Computed values

reaction RuO(chd)* → Ru(chd)* + O* on Ru(10-15), chd: 1,3-cyclohexadiene
functional: rev-vdW-DF2
remark: this method missed its lab check
activation energy from the adsorbed reactant: 0.66 eV

reaction Mo(PhEt)2* → Mo(cyclo[C(CHCH3)CHCHCHCHCH])(PhEt)* + H* on Mo(110) precovered with 4.6 CN per nm², 1.75 nm² cell, PhEt: ethylbenzene
functional: RPBE//rev-vdW-DF2
remark: the reactant is unbound in this method, so this means little
activation energy from the adsorbed reactant: 0.73 eV